Computed values

[PBEsol] InTi2N (P63/mmc, No. 194), (11-20)-oriented surface, 6.1 Å thick: WF = 3.5 eV
[PBEsol] TaNaN2 (I-42d, No. 122), neutral sodium monovacancy, periodic cell with 32 atoms: computed maximum bandgap in the neighbourhood of the Fermi energy = 2.708 eV, computed HOMO-LUMO gap = 0.000 eV
[PBEsol] ZnAuZr2 (Fmmm, No. 69): atomic volume = 18 Å³ per atom
[HSE06] magnesium germanium phosphide (P-4m2, No. 115), neutral magnesium monovacancy, periodic cell with 32 atoms: computed maximum bandgap in the neighbourhood of the Fermi energy = 0.740 eV, computed HOMO-LUMO gap = 0.000 eV; vs measured: undoped MgGeP2 (sphalerite, F-43m): band gap = 2.0 eV
[LAK] hafnium oxide (C2/m, No. 12), (110)-oriented surface, 8.9 Å thick: computed minimum direct band gap = 5.086 eV; vs measured: bulk HfO2 (phase not stated): smallest direct gap = 5.9 eV
[HSE06] trirutile Bi2MgO6, (001)-oriented surface, 4.9 Å thick: ⟨d_NN⟩ = 1.965 angstrom, extent of the slab's atomic coordinates along the surface normal = 3.755 angstrom, minimum nearest-neighbour distance = 1.936 angstrom
[mBEEF] GaAu2Y3Mg3 (P-62m, No. 189), neutral yttrium monovacancy, 27-atom supercell, elemental reference states (remark: doubtful: it includes the strain energy of another functional's geometry): energy of formation = 2.9 eV
[HSE06] cubic perovskite strontium metasilicate, yttrium on the strontium site, 1/8 substitution (remark: doubtful: the moment doesn't fit the electron count, so bands are partly filled on this k-mesh): computed maximum bandgap in the neighbourhood of the Fermi energy = 4.158 eV, computed HOMO-LUMO gap = 0.000 eV, total spin moment per cell = 0.750 μ_B, largest atomic spin magnetic moment = 0.059 μ_B